r2SCAN+rVV10 run on N2H8ThW6S20Br14 (space group P-1), (001) surface finished: electron affinity (semilocal DFT) = 2.37 eV, semilocal ionization energy = 4.76 eV
r2SCAN+rVV10 run on monoclinic Ba4Be3SiO6N2 (100) surface (space group C2) finished: electron affinity (semilocal DFT) = -1.75 eV, semilocal ionization energy = 1.66 eV
r2SCAN+rVV10 run on monoclinic CdZn7P16 (010) surface (space group Pc) finished: electron affinity (semilocal DFT) = 3.18 eV, semilocal ionization energy = 4.66 eV
r2SCAN run on monoclinic La4Y2O9 (001) surface (space group C2/m) (remark: about 0.4 eV less on a face of like energy) finished: electron affinity (semilocal DFT) = 1.38 eV, semilocal ionization energy = 5.72 eV
r2SCAN+rVV10 run on trigonal Na2BaBi3TcO13 (0001) surface (space group P-3) finished: electron affinity (semilocal DFT) = 6.85 eV, semilocal ionization energy = 8.68 eV
r2SCAN run on benitoite-type BaSi4O9 (11-22) surface finished: electron affinity (semilocal DFT) = 2.62 eV, semilocal ionization energy = 7.67 eV
r2SCAN+rVV10 run on tetragonal LaAlN2 (110) surface (space group I-42d) (remark: about 1.0 eV less on a face of like energy) finished: electron affinity (semilocal DFT) = 0.76 eV, semilocal ionization energy = 3.31 eV
r2SCAN+rVV10 run on In4As3P (space group Pmm2), (010) surface finished: electron affinity (semilocal DFT) = 4.78 eV, semilocal ionization energy = 5.11 eV